First-principles data

When W7Ir (Pm-3) is calculated with optB88-vdW (remark: doubtful), the density of states within about 0.2 eV of the Fermi level is 0.645 states/eV per atom.